## Mg(OH)2 on PbI2
r2SCAN+rVV10 with HSE06 band edges results
barrier height for electrons going from the bottom layer to the top layer: 3.27 eV

## Ca(111)/LaScO₃(100)
r2SCAN+rVV10 results
remark: this method failed a lab check: a work of adhesion's change between two substrates
interfacial cleavage energy: 1.25 J/m2
work of adhesion (lesser of the work of separation and twice the metal surface energy): 1.12 J/m2
wetting angle: 0 degrees

## monolayer Bi2Te3 on Sn(100)
r2SCAN+rVV10 with HSE06 band edges results
remark: this method failed a lab check: a barrier's change between two contacts, against spectra
p-type SBH: 1.28 eV

## P4mm BaTiO₃(110)/Fm3̄m Li₂Te(111) stack, coincidence cell 2
r2SCAN+rVV10 results
work of separation (WoS): 0.665 J/m2
smallest cross-interface atomic separation: 1.84 Å
dipole potential step across the interface: -0.177 eV

## MgNi/SiO₂ stack
r2SCAN results
remark: a learned potential made the glass
gate electrode EWF: 3.26 eV
workfunction of the detached gate metal: 3.29 eV
ideal work of separation with unrelaxed surfaces: 1.09 J/m2

## I4/mmm In(101)/P6̄m2 WC(112̄0) stack
r2SCAN+rVV10 results
work of separation (WoS): 2.46 J/m2
smallest cross-interface atomic separation: 2.31 Å
interfacial contact potential: -0.866 eV

## I4/mmm Sr₂ZnN₂(110) covered by Pmc2₁ AlInN₂(010) [wurtzite (10-10)]
r2SCAN+rVV10 with HSE06 band edges results
barrier height for holes going from the film to the substrate: -0.0386 eV
barrier height for electrons going from the substrate to the film: 0.856 eV

## β-AlGaO₃/β-Ga₂O₃ interface on a (010) β-AlGaO₃ substrate
a dielectric-dependent hybrid + SOC results
barrier height for electrons going from the first layer to the second layer: -1.15 eV
calculated band gap E_g of the first layer: 6.41 eV
calculated band gap E_g of the second layer: 5.23 eV

## Al3Sc(111) on LaAlO3(10−10) (rhombohedral perovskite structure)
r2SCAN+rVV10 with HSE06 band edges results
n-type SBH: 1.22 eV

## P63/mmc Tl(0001) on P42/mnm RuO2(100)
r2SCAN+rVV10 results
work of separation (WoS): 1.14 J/m2
smallest cross-interface atomic separation: 2.45 Å
interfacial contact potential: -2.24 eV

## I4₁/amd CaCrO₄(100)/Fm3̄m Cs₂PbCl₆(111) stack
r2SCAN+rVV10 results
work of separation (WoS): 0.377 J/m2
smallest cross-interface atomic separation: 2.92 Å
dipole potential step across the interface: 0.889 eV

## I4̄2d CuInSe₂(101) covered by I4₁/amd ZrSiO₄(100)
r2SCAN+rVV10 with HSE06 band edges results
barrier height for holes going from the film to the substrate: -3.53 eV
barrier height for electrons going from the substrate to the film: 2.22 eV

## S1 Se3 Zn4 (space group R3m, no. 160)
r2SCAN results
E_form: -0.87 eV per atom

## Pmna PdP₂O₆(010)/I4/mmm Ba₃In₂O₆(001) stack
r2SCAN+rVV10 results
smallest cross-interface atomic separation: 2.71 Å

## I4̄ Ni₃P(100)/I4/mmm Sr₂TiO₄(001) stack
r2SCAN+rVV10 results
smallest cross-interface atomic separation: 1.81 Å
dipole potential step across the interface: 2.90 eV

## P4/nmm BiOF(001) on P-4m2 InGaP2(001) [zincblende (100)]
r2SCAN+rVV10 with HSE06 band edges results
barrier height for holes going from the film to the substrate: -3.17 eV
barrier height for electrons going from the substrate to the film: -0.752 eV

## BaTiO₃/BaₓPb₁₋ₓTiO₃ (x = 0.5) interface on a (001) Ba₀.₅Pb₀.₅Sn₀.₂₅Ti₀.₇₅O₃ substrate
a dielectric-dependent hybrid + SOC results
remark: this method failed a lab check: barrier for electrons
barrier height for electrons going from the first layer to the second layer: 0.0185 eV

## F4̄3m GaAs(110)/R3̄m SrCN₂(011̄2) stack, coincidence cell 2
r2SCAN+rVV10 results
work of separation (WoS): 0.562 J/m2
smallest cross-interface atomic separation: 2.01 Å
dipole potential step across the interface: 1.99 eV

## CdI2 on HfS2
HSE06 with r2SCAN's spin-orbit shift results
calculated band gap E_g of the bottom layer: 2.01 eV
calculated band gap E_g of the top layer: 3.12 eV

## R3̄c InF₃(011̄2)/Pn3̄m Cu₂O(111) stack
r2SCAN+rVV10 results
work of separation (WoS): 1.06 J/m2
smallest cross-interface atomic separation: 1.83 Å
dipole potential step across the interface: -0.0236 eV

## F4̄3m YPtSb(110)/Fm3̄m KI(100) stack
r2SCAN+rVV10 results
work of separation (WoS): 0.467 J/m2
smallest cross-interface atomic separation: 3.12 Å
dipole potential step across the interface: 1.29 eV

## P6₃/mmc AuSn(101̄0)/P6̄m2 NbN(101̄0) stack
r2SCAN+rVV10 results
work of separation (WoS): 1.08 J/m2
smallest cross-interface atomic separation: 2.20 Å
interfacial contact potential: -1.23 eV

## P6₃/mmc MoTe₂(0001) covered by Pnma TlF₃(010)
r2SCAN+rVV10 with HSE06 band edges results
barrier height for holes going from the film to the substrate: -3.23 eV
barrier height for electrons going from the substrate to the film: -1.20 eV

## Fm3̄m Al(110)/Pnnm RuSb₂(010), coincidence cell 3
r2SCAN+rVV10 with HSE06 band edges results
remark: this method failed a lab check: a barrier's change between two metals on one substrate
n-type SBH: -0.117 eV
p-type SBH: 0.638 eV